* SiTe2 (space group I4/mcm, tetragonal), under 3 GPa pressure: r2SCAN density of states within about 0.2 eV of the Fermi energy 0.318 states/eV per atom
* LaPt2Pb2 (space group P4/nmm, tetragonal): PBEsol density of states within about 0.2 eV of the Fermi energy 0.588 states/eV per atom
* CrSbBi (space group C2/m, monoclinic): rev-vdW-DF2 (remark: doubtful: it relaxed to a cell whose proportions differ from the given one's by over 8%) density of states within about 0.2 eV of the Fermi energy 0.697 states/eV per atom
* ordered Ti0.75Hf0.25C (space group Cmmm, orthorhombic), biaxial ε∥ = -2%, (001) plane: LDA density of states within about 0.2 eV of the Fermi energy 0.152 states/eV per atom
* MoSTe (space group P3m1): rev-vdW-DF2 density of states within about 0.2 eV of the Fermi energy 0.395 states/eV per atom
* AgCu4S4 (space group P-3m1, trigonal): PBEsol density of states within about 0.2 eV of the Fermi energy 0.245 states/eV per atom
* UFeSe3 (space group Cmcm): LDA density of states within about 0.2 eV of the Fermi energy 1.664 states/eV per atom, spin polarization around the Fermi energy 91.29 %, largest single-site spin moment (m_max) 1.752 μB
* Mn4NbGa3 (space group I4/mmm): r2SCAN density of states within about 0.2 eV of the Fermi energy 0.390 states/eV per atom, spin polarization around the Fermi energy -5.45 %, largest single-site spin moment (m_max) 3.429 μB
* HfN (space group P63/mmc, hexagonal), P63/mmc symmetry prior to optimization: GW (G₀W₀@PBE) density of states within about 0.2 eV of the Fermi energy 0.240 states/eV per atom
* Ti3V2Cr3 (space group Immm, orthorhombic): PBEsol density of states within about 0.2 eV of the Fermi energy 1.440 states/eV per atom
* Nb3Au (space group P4/nmm, tetragonal): HSE06 density of states within about 0.2 eV of the Fermi energy 0.693 states/eV per atom
* Co2PtGeSi2 (space group P4/mmm, tetragonal): PBEsol+SOC density of states within about 0.2 eV of the Fermi energy 0.661 states/eV per atom
* CoRuNi4Zn2C2 (space group I4/mmm): HSE06 density of states within about 0.2 eV of the Fermi energy 0.273 states/eV per atom, GH 104.0 GPa, Young's modulus E in the Hill approximation 270.6 GPa, stiffness matrix element C11 317.1 GPa, stiffness matrix element C12 190.0 GPa, stiffness matrix element C13 129.4 GPa
* Ti3Co2NiSi3 (space group Cm, monoclinic), biaxial ε∥ = -0.75%, (001) plane: r2SCAN density of states within about 0.2 eV of the Fermi energy 0.491 states/eV per atom, strain energy per atom 1.272 meV per atom, direction-averaged in-plane stress σip (positive for tension) -1.851 GPa
* Ti2Co (space group I4/mmm, tetragonal): PBEsol density of states within about 0.2 eV of the Fermi energy 0.884 states/eV per atom, average Fermi velocity 2.743 10⁵ m/s, spin polarization around the Fermi energy 5.40 %, largest single-site spin moment (m_max) 0.289 μB
* CuSn2Te3 (space group Immm, orthorhombic): vdW-DF3-opt2 density of states within about 0.2 eV of the Fermi energy 0.401 states/eV per atom